DFT-PBEsol gives the band of the rock of CH3 bonded to C (mixed with the bend of CH bonded to two C and Hf; the higher in wavenumber of 2 such; 3 modes per cell) at the reacting site after the step O-H* + Hf(MeCp)2Me(OMe) → O-Hf(MeCp)2(OMe)* + CH4 on α-cristobalite SiO2(101) surface with 4.9 single silanol groups per nm² (1.6 nm² cell) (remark: not checked against measurements; the product may have lower forms; rough, from few k-points) a total in-plane IR intensity per cell (both components added) of 67 km/mol.

r2SCAN+rVV10 predicts that the band of the scissor of BH2 bonded to Ge and Si (one mode per cell) at the reacting site after the step BH3(g) → BH2* + H* (at the two atoms of one dimer (bare Si and bare Ge)) on (001) face of silicon (2×1 structure, rest of the surface covered with H) (2.4 nm² cell) (remark: not checked against measurements; this method's intensities are noisy on Si and Ge, and weak ones by twofold or more; the product may have lower forms) has an infrared intensity per cell for polarization perpendicular to the surface of 8.8 km/mol.